DFT results

Calculations on a surface Hf atom (bonded to 6 O, and to O of the adsorbate; 1.4 Å below the adsorbate-free surface's top heavy atom) beside adsorbed atomic O on bare monoclinic HfO2(-111) (coverage 0.76 per nm²) with HSE06 ΔSCF on r2SCAN+rVV10 geometries (remark: its lab check passed, but had no case like this; its calibration, in a metal, may not carry over; less sure for a transition metal in a compound) yield a binding energy Eb of the hafnium 4f7/2 level with respect to the vacuum level of the surface without adsorbates (calibrated to one measured line) of 21.87 eV.